Calculated properties

[PET-MAD-S 1.6 (machine-learned potential)] Au5V4 in I4/mmm: atomic volume = 16 Å^3/atom
[PET-OMat-S (machine-learned potential)] SiO2 in P6222, +0.75% uniaxial strain along [1-100]: strain energy Es = 0.318 meV atom⁻¹, longitudinal stress in uniaxial tension (+) or compression (−) = 0.968 GPa
[PBE] Zn3STe2 in Cm, -3% (010) biaxial strain: unit-cell parameter a = 7.035 Å, b lattice parameter = 12.86 Å, c lattice constant = 7.035 Å, theoretical density = 5.345 g/cm^3, mean nearest-neighbour (NN) spacing = 2.453 Å, minimum first-shell coordination distance d_min of Te = 2.556 Å
[PET-OMAD-S (machine-learned potential)] Ga4PN3 in P-43m, constrained to the Al4PN3 lattice: incompressibility = 180 GPa